Simulation summary

| compound | space group | system | theory | remark | result |
|---|---|---|---|---|---|
| Hf6RuGa2 | P-62m | - | HSE12s | - | average DOS within approximately ±0.4 eV of the Fermi level 0.772 states/eV per atom |
| Y6Ga2Al | P-62m | neutral missing Y atom (v_Y) (11-fold site), 27-site supercell | r²SCAN+SOC | - | average DOS within approximately ±0.4 eV of the Fermi level 1.035 states/eV per atom |
| AlB2-type ZrB2 | - | substitutional Mg on the Zr site (Mg_Zr), 1 out of 8 | HSE06 | - | average DOS within approximately ±0.4 eV of the Fermi level 0.117 states/eV per atom |
| MnSnSe4 | C2/m | neutral Se vacancy (next to 2 Mn and 1 Sn), 36-atom cell | LDA | - | average DOS within approximately ±0.4 eV of the Fermi level 0.360 states/eV per atom; spin polarisation near the Fermi level -4.05 %; total magnetization of the cell 18.03 μ_B; maximum atom-resolved spin moment 3.357 μ_B |
| Pt2SSeTe2 | P-3m1 | Br substituting for S, 1 in 6 | rev-vdW-DF2 | - | average DOS within approximately ±0.4 eV of the Fermi level 0.436 states/eV per atom |
| RhCu7 | Fm-3m | neutral H interstitial (H_i), 32-site supercell | TM | - | average DOS within approximately ±0.4 eV of the Fermi level 0.435 states/eV per atom |
| GeSbTe3 | - | substitutional S on the Te site (S_Te) (next to 1 Ge and 2 Sb) in a sheet, with 4.17% sulfur | r²SCAN | - | average DOS within approximately ±0.4 eV of the Fermi level 0.472 states/eV per atom |
| Ru2Al3 | I4/mmm | substitutional Ti on the Ru site (Ti_Ru), 1 out of 10 | rVV10 | - | average DOS within approximately ±0.4 eV of the Fermi level 0.312 states/eV per atom |
| Na3CaTa4N8 | R-3m | - | r²SCAN | - | average DOS within approximately ±0.4 eV of the Fermi level 0.190 states/eV per atom; formation energy referenced to the R-3m phases of CaTaN2 and NaTaN2 -6.926 meV atom⁻¹ |
| Cu2ZrTe3 | C2/m | substitutional Bi on the Te site (Bi_Te) (next to 2 Cu and 2 Zr), 1 out of 12 | GGA-PBEsol | doubtful: it relaxed to a cell whose proportions differ from the given one's by over 8% | average DOS within approximately ±0.4 eV of the Fermi level 0.254 states/eV per atom |
| V4NiPd2 | Cmmm | - | GGA-PBEsol | - | average DOS within approximately ±0.4 eV of the Fermi level 1.123 states/eV per atom; Γ-point frequency of the computational cell's topmost phonon branch 392.8 1/cm; formation energy referenced to the P6/mmm phases of V4Ni3 and V4Pd3 1.849 meV atom⁻¹ |
| Pd2S3 | Pmmn | neutral H interstitial (H_i), 30-site supercell | rVV10 | - | average DOS within approximately ±0.4 eV of the Fermi level 0.322 states/eV per atom |